Computed values

beta-Si3N4 (10-10) (P63/m, #176) was studied in r2SCAN+rVV10 (remark: may be polar), where its surface formation energy equals 2.8 J/m2. When Si3N4 (phase not stated) is measured, the mean surface energy is 1.8 J/m² (clean powder surface).
AuIrTi6 (211) (Pm-3, #200) was studied in DFT (r2SCAN), where its work function equals 3.7 eV.
The (110) surface of FeB-type TiSi (Pnma) was studied in DFT (r2SCAN), where its surface formation energy equals 1.9 J/m2.
HgP (Pa-3, #205) (temperature: 300) was studied in Boltzmann equation in r2SCAN, where its κ_l,avg at T = 300 K (r²SCAN) equals 1.48 W m⁻¹ K⁻¹, its lattice thermal conductivity along the least conductive direction at 300 K (BTE, r2SCAN) equals 1.48 W m⁻¹ K⁻¹, its ratio of maximum to minimum directional lattice thermal conductivity at 300 K from the Boltzmann transport equation with the r2SCAN functional equals 1.00, its average phonon linewidth-to-frequency ratio at 300 K from the Boltzmann transport equation with r2SCAN equals 3.27 % and its wave-like tunneling fraction of the lattice thermal conductivity at 300 K from the Boltzmann transport equation with r2SCAN equals 6.21 %.
Within DFT (r2SCAN), the (010) surface of CdZn2S3 (Cc) is found to have an ionisation energy of 6.2 eV.
Zn4Cu4Ca3 (100) (I-43m, #217) was studied in DFT (r2SCAN), where its surface formation energy equals 1.1 J/m2.
Within r2SCAN+rVV10, Sb2Se2S (Pnma, #62) is found to have a formation energy from the elements of -0.3 eV/atom.
PdIrB (110) (Fdd2, #43) was studied in DFT (r2SCAN), where its surface formation energy equals 2.1 J/m2.